Crystal	Case	Functional	Remark	Carbon 1s ionisation energy referred to the adsorbate-free surface's vacuum level after calibration against a single measured line [eV]
non-crystalline SiO$_{2}$ carrying 4.1 OH per nm² of surface	C atom (in a molecule with no bond to the surface; bonded to 2 H, C and S) of intact adsorbed EtSH, surface coverage 0.69 nm⁻²	HSE06 ΔSCF on r2SCAN+rVV10 geometries	its lab check passed, but had no case like this; one small patch, and a learned potential made the glass; the surface is metastable, as it has a lower form	291.08